{"formula": "tetragonal Ba2Cu2MnO2Se2", "sg": "I4/mmm, tetragonal", "xc": "r2SCAN meta-GGA", "heat of formation [eV/atom]": -1.69}
{"formula": "orthorhombic Zr3Hf2TiGe2P", "sg": "Ama2, orthorhombic", "xc": "DFT (PBEsol)", "heat of formation [eV/atom]": -0.95}
{"formula": "ZrW2NbC4", "sg": "C2/m", "xc": "SevenNet-0 (machine-learned potential)", "heat of formation [eV/atom]": -0.34}
{"formula": "hexagonal Ag-Zn compound AgZn5", "sg": "P-62m, hexagonal", "xc": "r2SCAN meta-GGA", "heat of formation [eV/atom]": -0.03}
{"formula": "trigonal ordered Hg0.5Zn0.5Se0.875Te0.125", "sg": "P3m1, trigonal", "xc": "r2SCAN meta-GGA", "heat of formation [eV/atom]": -0.48}
{"formula": "cubic BaLa2O4 (barium lanthanum oxide)", "sg": "Fd-3m, cubic", "xc": "DFT (PBEsol)", "heat of formation [eV/atom]": -3.26}
{"formula": "monoclinic C2H8ClN", "sg": "C2/m, monoclinic", "xc": "rVV10", "heat of formation [eV/atom]": -0.37}
{"formula": "trigonal Pd2AuTe6 (palladium gold telluride)", "sg": "P-31m, trigonal", "case": "P-31m configuration, 33% heteroatomic pairs", "xc": "DFT (PBEsol)", "heat of formation [eV/atom]": -0.27}
{"formula": "tetragonal Zr-In-Ga compound ZrIn2Ga", "sg": "I4/mmm, tetragonal", "xc": "SCAN", "remark": "doubtful: it includes the strain energy of another functional's geometry", "heat of formation [eV/atom]": -0.45}
{"formula": "BiS", "sg": "P-3m1", "xc": "DFT-LDA", "heat of formation [eV/atom]": -0.32}
{"formula": "tetragonal Cr-Fe-Ni compound CrFe2Ni9", "sg": "P4/mmm, tetragonal", "xc": "OFR2", "remark": "doubtful: it includes the strain energy of another functional's geometry", "heat of formation [eV/atom]": -0.05}
{"formula": "orthorhombic lead metasilicate", "sg": "Pmmn, orthorhombic", "lab value": "PbSiO3 (alamosite, P2/c): formation enthalpy = -273.83 kcal/mol", "xc": "r2SCAN+rVV10", "heat of formation [eV/atom]": -2.03}
{"formula": "tetragonal carbon diselenide", "sg": "P4_2/mnm, tetragonal", "case": "initial structure: P41212", "xc": "r2SCAN+D3(BJ)", "heat of formation [eV/atom]": 0.67}
{"formula": "triclinic CsRbP2O5", "sg": "P1, triclinic", "xc": "WC", "remark": "doubtful: it includes the strain energy of another functional's geometry", "heat of formation [eV/atom]": -2.17}
{"formula": "monoclinic ordered Sn0.375Ge0.625S", "sg": "Cm, monoclinic", "case": "Cm configuration, 38% heteroatomic pairs", "xc": "SOGGA", "remark": "doubtful: it includes the strain energy of another functional's geometry", "heat of formation [eV/atom]": -0.34}
{"formula": "trigonal MgAt2", "sg": "P-3m1, trigonal", "xc": "rev-vdW-DF2", "heat of formation [eV/atom]": -1.05}
{"formula": "orthorhombic PtPdSi (platinum palladium silicide)", "sg": "Pnma, orthorhombic", "xc": "r2SCAN meta-GGA", "heat of formation [eV/atom]": -0.75}
{"formula": "tetragonal V-Ru-Co-Al compound VRuCoAl", "sg": "P4mm, tetragonal", "xc": "r2SCAN meta-GGA", "heat of formation [eV/atom]": -0.51}
{"formula": "orthorhombic ordered In0.875Al0.125P", "sg": "Amm2, orthorhombic", "xc": "PET-MAD-S 1.6 (machine-learned potential)", "heat of formation [eV/atom]": -0.41}
{"formula": "trigonal antimony selenobromide", "sg": "P3m1, trigonal", "case": "P3m1 configuration, 25% heteroatomic pairs", "xc": "PET-OMat-S (machine-learned potential)", "remark": "doubtful: it includes the strain energy of another functional's geometry", "heat of formation [eV/atom]": -0.33}
{"formula": "orthorhombic Zr2TiCrN4 (zirconium titanium chromium nitride)", "sg": "Imma, orthorhombic", "xc": "r2SCAN meta-GGA", "heat of formation [eV/atom]": -1.61}
{"formula": "monoclinic ThSnTe3 (thorium tin telluride)", "sg": "P2_1/m, monoclinic", "xc": "DFT (PBEsol)", "heat of formation [eV/atom]": -0.82}
{"formula": "Co2NiCu", "sg": "P21/m", "xc": "DFT (PBEsol)", "heat of formation [eV/atom]": 0.08}
{"formula": "hexagonal CaAgSb (calcium silver antimonide)", "sg": "P-6m2, hexagonal", "xc": "HSE06 hybrid DFT", "remark": "doubtful: it includes the strain energy of another functional's geometry", "heat of formation [eV/atom]": -0.75}
{"formula": "orthorhombic C2H6I5SeTa", "sg": "Cmc2_1, orthorhombic", "xc": "rVV10", "heat of formation [eV/atom]": -0.43}
{"formula": "CaTaO2", "sg": "C2/m", "xc": "DFT (PBEsol)", "heat of formation [eV/atom]": -2.16}
{"formula": "trigonal SrRuTeO6", "sg": "P312, trigonal", "xc": "SCAN", "remark": "doubtful: it includes the strain energy of another functional's geometry", "heat of formation [eV/atom]": -1.79}
{"formula": "orthorhombic In2CuMnS4 (indium copper manganese sulfide)", "sg": "Amm2, orthorhombic", "xc": "DFT (PBEsol)", "heat of formation [eV/atom]": -0.43}
{"formula": "Co2Ge", "sg": "P-62m", "xc": "MACE-MPA-0 (machine-learned potential)", "heat of formation [eV/atom]": -0.08}
{"formula": "cubic Sc2Ru6B (scandium ruthenium boride)", "sg": "Fm-3m, cubic", "xc": "vdW-DF2", "remark": "doubtful: it includes the strain energy of another functional's geometry", "heat of formation [eV/atom]": -0.26}
{"formula": "GdBiSO2", "sg": "Cm", "xc": "r2SCAN meta-GGA", "remark": "doubtful: it includes the strain energy of another functional's geometry", "heat of formation [eV/atom]": -1.97}
{"formula": "rhombohedral ordered Sn1.5GeSi0.5N4", "sg": "R3m, rhombohedral", "xc": "WC", "remark": "doubtful: it includes the strain energy of another functional's geometry", "heat of formation [eV/atom]": -0.12}